DFT results

[HSEsol] γ′-AlPt3: DOS near EF (about ±0.2 eV) = 0.515 states/eV per atom, ⟨vF⟩ = 5.188 10⁵ m/s
[HSE06] Rb2O (dirubidium oxide) in Pnma: calculated minimum direct energy gap = 3.284 eV
[LDA] S (sulphur) in C2/c, +3% shear strain between [010] and [001]: hole eff. mass (directional harmonic avg.) = 0.305 m₀, strain energy Es = 0.983 meV per atom, shear stress τ = 0.484 GPa
[r2SCAN] NaRuS3 in R-3: volumetric mass density = 3.504 g cm⁻³, average nearest-neighbor distance ⟨dNN⟩ = 2.451 Å, a = 6.262 Å, c = 18.44 Å, mean distance between the sodium site and the 7 closest atoms = 3.090 Å
[HSE06] CdHg2Te4Zn in I-4, -0.8% biaxial strain in the (001) plane: calculated VBM–CBM gap = 0.8 eV
[PBEsol] Cu2NiSn in R3m: DOS near EF (about ±0.2 eV) = 0.415 states/eV per atom
[SCAN+rVV10] AuCuNi2Sn4 in P-3m1 (remark: doubtful: it includes the strain energy of another functional's geometry): E_f = -0.2 eV per atom
[HSE06] Cu4PdU in F-43m: atomic volume = 14 Å3/atom
[LDA] Mg2Hf2Sc in I4/mmm: atomic volume = 21 Å3/atom
[TASK] SnS2 (tin(IV) sulfide) in R-3m, at 2 GPa: effective mass of electrons = 0.46 m₀
[r2SCAN+rVV10] S6TiV2 in P-31m: E_f = -1.2 eV per atom
[SOGGA11] YNi2Ge2 in P4/nmm: E_f = -0.8 eV per atom
[PET-OMAD-S+D3(BJ) (machine-learned potential)] AlO (aluminum(II) oxide) in Imm2: atomic volume = 14 Å3/atom
[PBEsol] MnSbSrZn in P4/nmm (remark: not the ground state): E_f = -0.2 eV per atom
[PBEsol] Al4CeGa2Ir in P4/mmm: DOS near EF (about ±0.2 eV) = 0.904 states/eV per atom
[LDA] AlFe5Ti6 in Immm, at 12 GPa: calculated VBM–CBM gap = 0.0 eV
[PBEsol] Cu6SnMoS8 in F-43m, at 4 GPa: hole eff. mass (directional harmonic avg.) = 0.385 m₀
[TASK] HfGeS4 in I41/a: calculated VBM–CBM gap = 0.6 eV
[HSE06] Fe2InSe2 in I4/mmm: calculated VBM–CBM gap = 0.0 eV
[r2SCAN] Ba2GaO6V in Fm-3m: effective mass of electrons = 1.75 m₀
[r2SCAN] epsilon1-Cu3Ge in Pmmn, +1% uniaxial strain along [100]: atomic volume = 12 Å3/atom
[HSE06] Al2NiPt2Ru3 in P4/mmm: DOS near EF (about ±0.2 eV) = 0.588 states/eV per atom
[MACE-MPA-0 (machine-learned potential)] Ge4NiZr in P4/mmm, +2% biaxial strain in the (001) plane, other dimensions held (remark: doubtful: it relaxed to a cell whose proportions differ from the given one's by over 8%): strain energy Es = 8.305 meV per atom, ⟨σ∥⟩ (tension positive) = 3.463 GPa
[r2SCAN] Hf2InSc4Tl in P4/mmm, +1.5% biaxial strain in the (001) plane: DOS near EF (about ±0.4 eV) = 0.949 states/eV per atom, strain energy Es = 1.810 meV per atom, ⟨σ∥⟩ (tension positive) = 0.884 GPa